TiTaSi2 (Immm), (100) surface, 7.1 Å film | PBE (remark: doubtful) | electronic density of states near the Fermi level (within about 0.2 eV) 0.692 states/eV per atom
Zr2Co2In intermetallic (P4/mbm, no. 127) | PBEsol | electronic density of states near the Fermi level (within about 0.2 eV) 0.904 states/eV per atom
InGa3Se3S (P3m1, no. 156) | PBE+D3(BJ) | lattice parameter a 3.798 Å | lattice parameter c 16.03 Å
ordered In0.5Ga0.5Sb (P3m1, no. 156), (11-20) facet, 8.9 Å slab | PW91 | electron affinity 3.85 eV
Mo (Im-3m), (110) surface, 8.9 Å film | PBEsol (remark: doubtful: it includes the strain energy of another functional's geometry) | surface energy per unit area 3.18 J/m2; vs expt.: Mo (Im-3m): mean surface energy 1.96 J/m² (solid-vapor, at the melting point)
CsRbAg2F6 (cesium rubidium silver fluoride) (I422, no. 97) | PBEsol | electronic density of states near the Fermi level (within about 0.4 eV) 0.251 states/eV per atom | alloy formation enthalpy from the I4/mcm parent compounds CsAgF3 and RbAgF3 1.704 meV/atom
CuGaS2 (Pmn21), As substituting for S (next to 1 Cu and 3 Ga), 1 in 16 | r2SCAN+D4 (remark: doubtful) | electronic density of states near the Fermi level (within about 0.4 eV) 0.120 states/eV per atom
BiSb3Se2Te4, V_Se^{0} (next to 1 Bi and 5 Sb) in a sheet, calculated in a cell of 20 atoms | PBE | E_vac − E_VBM 4.44 eV
Sb2SeTe2 (R3m, no. 160), two-dimensional crystal, 1-layer slab | HSE06@PBE (remark: doubtful) | electron affinity 3.81 eV
SnGeSiN4 (Pm, no. 6), Ga_Sn (site 1 of 2), sublattice concentration 1/4 | PBE | ΔE_sub -0.55 eV
ordered In0.5Al0.5As (P3m1, no. 156), (11-20) facet, 10.4 Å slab | HSEsol | calculated lowest direct bandgap 1.883 eV
TiVO4 (titanium vanadium oxide) (P21, no. 4) | PBEsol | magnetic moment per atom 0.16 μ_B/atom
hexagonal-diamond Ge (P63/mmc), (11-20) surface, 6.1 Å film, hydrogen-capped | PBEsol | electron affinity 3.13 eV
Hf2S (hafnium sulfide) (P63/mmc, no. 194), (10-10) facet, 8.8 Å slab | PBE | electronic density of states near the Fermi level (within about 0.2 eV) 0.903 states/eV per atom
c-BN, (110) facet, 7.6 Å slab | PBEsol | E_vac − E_VBM 6.62 eV
HfSn2Se6 (hafnium tin selenide) (C2/m, no. 12) | MACE-MPA-0+D3(BJ) (machine-learned potential) | Voigt–Reuss–Hill shear modulus 15.71 GPa | VRH Young's modulus 39.38 GPa